BaSrIr2 (#38) by DFT-r2SCAN -> average Bader volume per Ba atom 29.1 Å³, average Bader volume per Sr atom 21.7 Å³, average Bader volume per Ir atom 33.6 Å³
Nd5CuBi3 (#193) by r2SCAN+rVV10 -> d_NN(Nd–Cu) 2.94 Å, d_NN(Nd–Bi) 3.24 Å, nearest-neighbour Nd–Nd distance 3.26 Å
ZrSiAs (#129) by DFT-r2SCAN -> ω_p 5.01 eV, root mean square (RMS) electron velocity on the Fermi surface 7.74 ×10⁵ m/s, bulk resistivity × electron mean free path 15.8 ×10⁻¹⁶ Ω m², lowest free-carrier plasma energy 2.36 eV, maximum Drude plasma frequency 5.90 eV, product of bulk resistivity and mean free path (ρ_0λ) along the optimal axis 11.5 ×10⁻¹⁶ Ω m²
parageorgbokiite (Cu5O2(SeO3)2Cl2) by DFT-r2SCAN -> m* of holes at 8° from the a-axis 7.7 m_e, hole effective mass at 8° from the c* axis 24 m_e, b-axis hole effective mass 31 m_e